1. Ga2Te2Se in Cc: r²SCAN+rVV10 shortest Ga–Se distance 2.35 Å, shortest Ga–Te distance 2.64 Å
2. SnV2O7 in Pa-3: DFT-r2SCAN shortest V–O distance 1.68 Å, shortest Sn–O distance 2.03 Å
3. Ag3Ga2AlSe6 in I-4: DFT-r2SCAN shortest Al–Se distance 2.40 Å, shortest Ga–Se distance 2.42 Å, shortest Ag–Se distance 2.65 Å
4. Ca6Pd2Bi in Immm: DFT-r2SCAN shortest Pd–Pd distance 2.73 Å, shortest Ca–Pd distance 2.89 Å, shortest Ca–Bi distance 3.31 Å
5. Ir2S2BrCl in Pmm2: r²SCAN+rVV10 shortest Ir–S distance 2.33 Å, shortest Ir–Cl distance 2.43 Å, shortest Ir–Br distance 2.54 Å
6. ordered Hf0.5Zr0.5Au in P4mm: DFT-r2SCAN shortest Hf–Au distance 2.85 Å, shortest Zr–Au distance 2.87 Å
7. Cu2Sc2O5 in Pna21: DFT-r2SCAN shortest Cu–O distance 1.92 Å, shortest Sc–O distance 2.07 Å
8. Bi2O(SO4)2 in P-1: DFT-r2SCAN shortest S–O distance 1.45 Å, shortest Bi–O distance 2.09 Å
9. NaCl-type DyP: DFT-r2SCAN shortest Dy–P distance 2.83 Å
10. Ba4Mo3O10 in I4/mmm: DFT-r2SCAN shortest Mo–O distance 2.01 Å, shortest Ba–O distance 2.70 Å
11. marcasite FeS2 in Pnnm: DFT-r2SCAN shortest S–S distance 2.22 Å, shortest Fe–S distance 2.23 Å
12. HgPSe2S in P-1: r²SCAN+rVV10 shortest P–S distance 1.97 Å, shortest P–Se distance 2.22 Å, shortest Hg–Se distance 2.55 Å